{"formula": "CuAlCl4", "sg": "P2/m", "xc": "PBE+D3(BJ)", "formation energy [eV per atom]": -1.16}
{"formula": "Na2Mg2CSe", "sg": "Pmm2, orthorhombic", "xc": "r2SCAN", "remark": "doubtful: it includes the strain energy of another functional's geometry", "formation energy [eV per atom]": -0.17}
{"formula": "ordered In0.8Al0.2As0.4Sb0.6", "sg": "R3m, rhombohedral", "xc": "PET-OMAD-S+D3(BJ) (machine-learned potential)", "formation energy [eV per atom]": -0.02}
{"formula": "Sr3Bi2O8", "sg": "R-3m", "xc": "r2SCAN", "formation energy [eV per atom]": -1.89}
{"formula": "TaW2Nb", "sg": "Pmmm", "xc": "LDA", "formation energy [eV per atom]": -0.07}
{"formula": "W2PtNi", "sg": "Pmmm, orthorhombic", "xc": "RPBE", "remark": "doubtful: it includes the strain energy of another functional's geometry", "formation energy [eV per atom]": -0.05}
{"formula": "Eu3Ag8Sn3", "sg": "Pnnm, orthorhombic", "xc": "PBE+U", "formation energy [eV per atom]": -0.32}
{"formula": "SbAl5PAs5", "sg": "Cm, monoclinic", "xc": "MACE-MPA-0 (machine-learned potential)", "formation energy [eV per atom]": -0.36}
{"formula": "TaTi3Si4", "sg": "Pm", "xc": "PET-OMAD-S (machine-learned potential)", "formation energy [eV per atom]": -0.79}
{"formula": "wurtzite-derived Zn3MoN4", "xc": "WC", "formation energy [eV per atom]": -0.45}
{"formula": "Ti3Fe2Ge", "sg": "Fd-3m, cubic", "xc": "PBE", "formation energy [eV per atom]": -0.42}
{"formula": "ordered AlP0.25As0.75", "sg": "Amm2, orthorhombic", "xc": "PBE", "formation energy [eV per atom]": -0.52}
{"formula": "Cu3GaN", "sg": "Pm-3m, cubic", "xc": "AM05", "formation energy [eV per atom]": 0.23}
{"formula": "fluorite magnesium fluoride", "xc": "r2SCAN", "formation energy [eV per atom]": -3.72, "experimental value": "MgF2 (rutile, P42/mnm): formation enthalpy = -1124 kJ/mol"}
{"formula": "Fe2CoNi", "sg": "P4/mmm, tetragonal", "xc": "PBE", "remark": "doubtful", "formation energy [eV per atom]": 0.01}
{"formula": "ordered Ba0.5Sr0.5Hf0.5Ti0.5O3", "sg": "Pmmm, orthorhombic", "xc": "SevenNet-0 (machine-learned potential)", "formation energy [eV per atom]": -3.27}
{"formula": "GaAl2N3", "sg": "P3m1, trigonal", "case": "17% unlike-species pairs, P3m1 ordering", "xc": "MACE-MPA-0+D3(BJ) (machine-learned potential)", "formation energy [eV per atom]": -1.24}
{"formula": "Pb2ZrTaO6", "sg": "P4/mmm", "xc": "r2SCAN+rVV10", "remark": "doubtful: it includes the strain energy of another functional's geometry", "formation energy [eV per atom]": -2.53}
{"formula": "Ba3HfTi2O9", "sg": "P4mm", "xc": "SevenNet-l3i5+D3(BJ) (machine-learned potential)", "remark": "doubtful", "formation energy [eV per atom]": -3.27}
{"formula": "cubic SrNbO3", "xc": "AM05", "remark": "doubtful: it includes the strain energy of another functional's geometry", "formation energy [eV per atom]": -2.82}
{"formula": "Pb2ZrHfO6", "sg": "P4mm", "xc": "LDA", "remark": "doubtful: it includes the strain energy of another functional's geometry", "formation energy [eV per atom]": -2.81}
{"formula": "Y5Fe4Rh11B4", "sg": "P4/mmm", "xc": "PBE", "formation energy [eV per atom]": -0.53}
{"formula": "fluorite TiO2", "sg": "Fm-3m", "xc": "PBEsol", "formation energy [eV per atom]": -2.99, "experimental value": "TiO2 (phase not stated): formation enthalpy = -944.7 kJ/mol (298 K)"}
{"formula": "V2Mo2Ge3Si5", "sg": "Amm2", "xc": "PBEsol", "formation energy [eV per atom]": -0.42}
{"formula": "WReSe2Te2", "sg": "P-6m2", "xc": "r2SCAN+D3(BJ)", "formation energy [eV per atom]": -0.17}
{"formula": "La2ScGaO6", "sg": "P4/mmm, tetragonal", "xc": "PBEsol", "formation energy [eV per atom]": -3.10}
{"formula": "W3ZrS4Te4", "sg": "P3m1, trigonal", "xc": "PET-OMat-S (machine-learned potential)", "remark": "doubtful: it includes the strain energy of another functional's geometry", "formation energy [eV per atom]": -0.53}
{"formula": "ordered V5Ge1.5Si1.5", "sg": "P-62m, hexagonal", "xc": "AM05", "remark": "doubtful: it includes the strain energy of another functional's geometry", "formation energy [eV per atom]": -0.50}
{"formula": "ordered In0.5Ga0.5P", "sg": "P3m1, trigonal", "xc": "MACE-MPA-0 (machine-learned potential)", "formation energy [eV per atom]": -0.29}
{"formula": "CoAg4", "sg": "P-1, triclinic", "xc": "revPBE", "remark": "doubtful: it includes the strain energy of another functional's geometry", "formation energy [eV per atom]": 0.35}
{"formula": "LaTiO2Se", "sg": "P4/mmm, tetragonal", "xc": "LDA", "remark": "doubtful: it includes the strain energy of another functional's geometry", "formation energy [eV per atom]": -2.52}
{"formula": "TiNiSi4", "sg": "F222, orthorhombic", "xc": "PBEsol", "formation energy [eV per atom]": -0.30}